Computed values

ScZrBi (space group I4/mmm), Ta incorporated on the Zr sublattice, on 1 of 10 sublattice sites | PET-MAD-S 1.6 (machine-learned potential) | substitution energy 0.92 eV
Mg2Ac4Ni2O11N (space group Pm), two solute atoms far from each other | r²SCAN+rVV10 (remark: doubtful: it includes the strain energy of another functional's geometry) | interaction energy of the pair (negative for attraction) -0.395 eV